First-principles data

## CoSb2O4 [P42/m]
r2SCAN+U results
mean onsite force constant of the cobalt atoms: 178 N/m
mean onsite force constant of the antimony atoms: 327 N/m
mean onsite force constant of the oxygen atoms: 196 N/m

## MgTiTeO6 [P-31c]
DFT (r2SCAN) results
mean onsite force constant of the magnesium atoms: 95 N/m
mean onsite force constant of the titanium atoms: 354 N/m
mean onsite force constant of the tellurium atoms: 754 N/m
mean onsite force constant of the oxygen atoms: 241 N/m